Computed values

Formula & Space group & System & Functional & Remark & On-site force constant of S (softest direction) [eV/Å²] & On-site force constant of S (intermediate direction) [eV/Å²] & On-site force constant of S (stiffest direction) [eV/Å²] \\
\hline
zinc-blende GeSi & F-43m, No. 216 & Ge-site S (S_Ge), ordered host, defect in charge state 0 & HSE06 & rough, as its electronic state depends on the k-points; rough, as a distortion around the defect is nearly unstable; the force constants are rough & 3.1 & 3.1 & 6.2 \\